Calculated properties

## Ru2Al3 [I4/mmm], Os2Al3-type structure, in tension along [110], other stresses relaxed
DFT-PBEsol results
remark: the same calculation in r2SCAN missed its lab check; in r2SCAN an instability sets in before the peak
ideal tensile strength (first maximum of the true stress): 33.9 GPa

## BeSe [F-43m], in tension along [100], other stresses relaxed
DFT-PBEsol results
remark: the same calculation in r2SCAN missed its lab check; in r2SCAN an instability sets in before the peak
ideal tensile strength (first maximum of the true stress): 35.3 GPa

## yttrium oxide [Ia-3], bixbyite-type structure, in tension along [110], other stresses relaxed
RPBE results
remark: the same calculation in r2SCAN missed its lab check
ideal tensile strength (first maximum of the true stress): 14.7 GPa

## ruthenium [P63/mmc], ordered alloy with S substituting for 1 of 16 Ru atoms, neutral Ru15S cell of symmetry Pm, in tension along [0001], other stresses relaxed
DFT-PBEsol results
remark: not checked against measurements; the cell distorts with no load, and only one orientation of that was followed; earlier instabilities weren't tested; the pure host has one before its peak
ideal tensile strength (first maximum of the true stress): 31.2 GPa
engineering strain corresponding to the ideal tensile strength: 9.4 %
relative change in theoretical tensile strength σth vs. the pure host: -34.5 %

## zinc oxide [P63mc], wurtzite structure, under a constant hydrostatic tension of 2 GPa, in tension along [0001], other stresses relaxed, stress and strain counted from the hydrostatic state
RPBE results
remark: not checked against measurements
ideal tensile strength (first maximum of the true stress): 14.6 GPa
engineering strain corresponding to the ideal tensile strength: 11.2 %

## Σ = 3 [1-10] symmetric tilt boundary on (111) in face-centered cubic Ag, pulled along its normal at 0 K with the lateral lattice held, 12-site bicrystal 2.9 Å across at its narrowest with boundaries 14 Å apart, 450 eV cutoff
RPBE results
remark: not checked against measurements; usually a few % past an instability
ideal tensile strength (maximum normal stress): 9.3 GPa

## Ge3N4 [P63/m], β-Si3N4-type structure, in tension along [2-1-10], other stresses relaxed
HSE06 on r²SCAN geometries results
remark: the same calculation in r2SCAN missed its lab check
estimated ideal tensile strength σ_ideal at the r2SCAN peak-stress strain: 41.6 GPa

## copper [Fm-3m], ordered alloy with Pd substituting for 1 of 16 Cu atoms, neutral Cu15Pd cell of symmetry Im-3m, in tension along [110], other stresses relaxed
DFT-PBEsol results
remark: not checked against measurements; earlier instabilities weren't tested
ideal tensile strength (first maximum of the true stress): 5.57 GPa
engineering strain corresponding to the ideal tensile strength: 7.5 %

## cadmium sulfide [P63mc], wurtzite structure, in tension along [2-1-10], other stresses relaxed
HSE06 on r²SCAN geometries results
remark: the same calculation in r2SCAN missed its lab check
estimated ideal tensile strength σ_ideal at the r2SCAN peak-stress strain: 7.57 GPa

## iron monoaluminide [Pm-3m], in tension along [111], other stresses relaxed
DFT-r2SCAN results
remark: this method missed its lab check; a lower, probably false magnetic state was set aside; run without spin, though a magnetic state lies lower at the highest stress; in r2SCAN an instability sets in before the peak
ideal tensile strength (first maximum of the true stress): 31.6 GPa
σ_ideal/E: 0.082